1. Lu$_3$O [P6$_3$/mcm]: HSE06 density of states within about 0.2 eV of the Fermi level 0.636 states/eV per atom